Simulation summary

* Cu6CmO8Cl (space group Fm-3m): r²SCAN absolute local spin moment on curium including SOC 5.74 Bohr magnetons, total spin magnetic moment with spin-orbit coupling 6.82 μB per formula unit
* AgPb(CO3)2 (space group C2/c): r²SCAN unsigned on-site spin magnetic moment (Ag, w/ SOC) 0.36 Bohr magnetons